Simulation summary

orthorhombic TlAgSnFCl5 (Imm2, #44) was studied in DFT-HSE06, where its calculated E_gap equals 2.98 eV. tetragonal FePt2Au(110) surface (P4/mmm, #123) (d_slab = 3.9 Å) was studied in r2SCAN+SOC, where its magnetization M equals 1.05 μB per atom. Within mBEEF, the (110) surface of PdNi3 (P4/mmm) (7.3 Å film) is found to have a calculated E_gap of 0.00 eV. Within HSEsol, rhombohedral Sc2Te3(11-20) surface (R-3, #148) (d_slab = 14.1 Å) is found to have a calculated E_gap of 1.19 eV. monoclinic InGeTe3 (P21/m, #11) was studied in DFT-PBEsol, where its formation enthalpy equals -0.11 eV per atom. Within DFT (LDA), a neutral missing magnesium atom (site 3 of 3) in triclinic Mg3Cd3S2Te4 (P1, #1) (36 atoms per supercell, pure elements as reference) (remark: doubtful: it includes the strain energy of another functional's geometry) is found to have an energy of formation of 4.23 eV. Within PBEsol+D3, orthorhombic KTlSe3(110) surface (Cmc21, #36) (d_slab = 18.0 Å) is found to have a calculated E_gap of 0.62 eV. Within DFT-HSE06, Sb substituting for Te (next to 6 Pb) in Pb3SnSeTe3 (P4mm) (1 in 12) is found to have a calculated maximum gap around the Fermi energy of 0.284 eV and a calculated energy separation between the highest filled and lowest empty states of 0.000 eV. Within DFT-PBEsol, orthorhombic BaCaZnP2 (Cmc21, #36) (remark: without LO-TO splitting) is found to have a highest Γ-point phonon frequency of 289 cm⁻¹. InGa2P2Sb (Imm2) was studied in DFT-r2SCAN, where its length of lattice vector a equals 4.085 Å, its cell length b equals 4.123 Å and its unit cell dimension c equals 17.59 Å. Within SCAN+rVV10, a neutral missing silicon atom in orthorhombic ZnSiO3 (Pnma, #62) (40 atoms per supercell, pure elements as reference) (remark: doubtful: it includes the strain energy of another functional's geometry) is found to have an energy of formation of 12.86 eV. NiCu2Al (I4/mmm) was studied in DFT-r2SCAN, where its formation enthalpy equals -0.26 eV per atom. Within DFT-HSE06, a neutral missing arsenic atom (7-fold site) in monoclinic Ba2Cd2As3 (C2/m, #12) (42 atoms/cell) is found to have a calculated maximum gap around the Fermi energy of 0.482 eV and a maximum site-projected spin moment of 0.044 Bohr magnetons. Within DFT-r2SCAN, tetragonal LaRuFeSi2(100) surface (I-4m2, #119) (d_slab = 6.2 Å) (remark: doubtful) is found to have an E_surf of 1.76 J/m². Within WC, monoclinic Ga3Al2N2P3 (Cm, #8) is found to have a calculated energy separation between the highest filled and lowest empty states of 0.159 eV. Within PET-OMat-S (machine-learned potential), a vanadium-for-tantalum substitution (site 1 of 2) in trigonal Hf3Ta2NbC6 (P3m1, #156) (1 out of 6) is found to have a substitution energy of 0.81 eV. Within DFT (LDA), orthorhombic Sr2Bi3 (Immm, #71) is found to have a DOS within ~0.2 eV of EF of 0.486 states/eV per atom. orthorhombic SrScAgSeTe2 (Cmcm, #63) was studied in DFT (LDA) (remark: doubtful: it includes the strain energy of another functional's geometry), where its formation enthalpy equals -1.20 eV per atom. Within DFT (LDA), neutral silver on the aluminum site in trigonal La3AgAl3Ge2 (P31m, #157) (27 atoms/cell) is found to have a DOS within ~0.4 eV of EF of 0.454 states/eV per atom. cubic Cs2NaAlF6 (Fm-3m) was studied in DFT-HSE06, where its calculated Eg (direct) equals 9.055 eV. Within AM05, tetragonal CdHg4Se2Te3(100) surface (I-4m2, #119) (d_slab = 4.5 Å) is found to have an E_surf of 0.20 J/m². The (100) surface of K2NiF4-type Ca2SiO4 (I4/mmm) (3.6 Å film) was studied in DFT-r2SCAN, where its calculated Eg (direct) equals 4.127 eV. Within DFT-PBEsol, triclinic HfZr5C5 (P-1, #2) is found to have a DOS within ~0.4 eV of EF of 0.326 states/eV per atom. hexagonal BaCu2In(10-10) surface (P63/mmc, #194) (d_slab = 11.7 Å) was studied in DFT-r2SCAN, where its mean distance to the closest neighbouring atom equals 2.693 Å, its slab thickness between the outermost nuclei equals 10.54 Å and its minimum nearest-neighbour distance equals 2.454 Å. Within DFT-PBEsol, monoclinic Ba3SrMg2Si4O14 (Cm, #8) is found to have an electron effective mass m* of 0.44 m0. Bi substituting for Pb (next to 6 Te) in Pb5STe4 (C2/m) (1 in 15) was studied in DFT-PBEsol, where its substitution energy equals 0.83 eV. The (100) surface of CdZn2Te3 (Cmc21) (19.7 Å film) was studied in DFT-HSE06, where its mean distance to the closest neighbouring atom equals 2.664 Å, its slab thickness between the outermost nuclei equals 18.27 Å and its minimum nearest-neighbour distance equals 2.578 Å. A nickel-for-gallium substitution in monoclinic In3Ga2P2Sb3 (C2, #5) (1 out of 6) was studied in optPBE-vdW, where its calculated energy separation between the highest filled and lowest empty states equals 0.000 eV. monoclinic FrRbK2Br4 (P2/m, #10) was studied in DFT-PBEsol, where its θD from the mean sound velocity equals 132.6 K. Within DFT-r2SCAN, a neutral Ca-on-La antisite in CaLa4Se5 (I4/m) (30-atom cell) is found to have a DOS within ~0.4 eV of EF of 0.471 states/eV per atom. tetragonal Mg2AgGaS4(100) surface (I-42m, #121) (d_slab = 14.2 Å) was studied in LAK, where its calculated Eg (direct) equals 2.196 eV. Within AM05, trigonal ScNi2P2 (P-3m1, #164) is found to have a DOS within ~0.4 eV of EF of 0.713 states/eV per atom.